Computed values

Task: estimate the r²SCAN+U result for a neutral vanadium-site vacancy in cubic ZrV2O7 (Pa-3).
Answer: net moment change per monovacancy (ΔM_vac) 1 μB

Task: estimate the DFT-HSE06 result for triclinic Y16Bi15RuO48 (P1).
Answer: theoretical band gap 2.42 eV

Task: estimate the DFT-r2SCAN result for the (100) surface of Ta4NiB (P4/mcc) (no spin).
Answer: electron work function 4.07 eV

Q: What does DFT-r2SCAN give for famatinite-type InGa3P4 (I-42m)?
A: The net spin moment is 0.00 μB/atom.

Task: estimate the DFT-r2SCAN result for orthorhombic PdGeSb (Pbca).
Answer: crystallographic density Dx 8.19 g/cm³, formation energy with respect to competing phases 25 meV atom⁻¹, cohesive energy per atom 3.79 eV per atom and Fermi-level density of states 0.14 per eV per atom

Q: What does DFT-r2SCAN give for a neutral N-site vacancy in rhombohedral DyZrN2 (R-3m) (remark: 4f moments left out)?
A: The net moment change per monovacancy (ΔM_vac) is 0.00 μB.

Task: estimate the DFT-r2SCAN result for monoclinic GeSi2O6 (C2/c).
Answer: formation energy -2.54 eV per atom

Task: estimate the r²SCAN+D4 result for rhombohedral Bi2Se2S (R-3m).
Answer: K0 31 GPa

Task: estimate the DFT-r2SCAN result for LaTi2Ir2 (I4/mmm).
Answer: theoretical band gap 0.00 eV

Q: What does r²SCAN, against HSE06's band edges give for a Ga substitutional on Si in monoclinic SiO2 (Cm)?
A: The acceptor transition level relative to the valence band maximum is 3.03 eV, the ionisation energy of the defect's deepest level with respect to the closer band edge is 3.03 eV, the photon energy ħω_max at the maximum of the defect emission band is 2.85 eV and the classical barrier for nonradiative carrier capture is 1.32 eV.

Task: estimate the DFT-PBEsol result for the (211) surface of Co7Pt (Fm-3m).
Answer: E_surf 2.70 J/m2

Task: estimate the DFT-r2SCAN result for tetragonal Sr24CrHf3O32 (P4/mmm).
Answer: formation energy -3.08 eV per atom

Q: What does r²SCAN+rVV10 give for trigonal Y3BiTe2 (P-3m1)?
A: The formation energy is -1.42 eV per atom.

Task: estimate the DFT-HSE06 result for orthorhombic AsSe (Pbcn).
Answer: theoretical band gap 0.73 eV
In experiments on AsSe (amorphous), the optical gap is 2.0 eV (approximate).

Task: estimate the DFT-r2SCAN result for Mg4HgS5 (R3m).
Answer: shallow-donor binding energy in the hydrogenic effective-mass approximation 69.1 meV, effective Bohr radius of a hydrogenic donor 12.8 Å and static permittivity εs in the screened Coulomb potential of a point charge 8.2

Task: estimate the HSEsol result for rhombohedral Sr3Ga2O6 (R3c).
Answer: theoretical smallest direct gap 4.69 eV, theoretical band gap with SOC 4.69 eV, crystallographic density Dx 4.83 g/cm³ and formation energy with respect to competing phases 19 meV atom⁻¹

Q: What does DFT-r2SCAN give for monoclinic In2Se2S (Cc)?
A: The net spin moment is 0.00 μB/atom.

Q: What does DFT-r2SCAN give for the (001) face of tetragonal Hf2Ni2Pd (P4/mbm) (remark: on the Hf side of (001), next to Hf, at a higher saddle than the lowest, with the bond at 1.23 Å)?
A: The ETS for H2O dissociation in r2SCAN is -0.746 eV.

Q: What does the study of doping limits (r²SCAN, against HSE06's band edges) give for CdSiP2 chalcopyrite?
A: The p-type doping limit above the VBM is -0.07 eV and the n-type doping limit (E_CBM − EF) is -0.09 eV.

Q: What does r²SCAN+rVV10 give for the (101) surface of Cu3SbTe4 (I-42m)?
A: The E_surf is 0.47 J/m2.

Task: estimate the r²SCAN, initial state alone result for trigonal Mg5NbRh6 (P-3m1) (element: Rh).
Answer: site-averaged Rh 3d5/2 BE (initial-state approximation) 306.19 eV and site-to-site spread (max − min) of Rh 3d5/2 binding energies in the initial-state approximation 0.93 eV

Task: estimate the DFT-r2SCAN result for CaFe2O4-type SrSc2O4.
Answer: r2SCAN electronic dielectric constant 4.19

Task: estimate the DFT-r2SCAN result for monoclinic Li3PaSe4 (P2/c).
Answer: crystallographic density Dx 5.30 g/cm³, formation energy with respect to competing phases -46 meV atom⁻¹ and cohesive energy per atom 4.17 eV per atom

Q: What does DFT-r2SCAN give for zeta-Mn2N (Pbcn)?
A: The net spin moment is 0.00 μB/atom.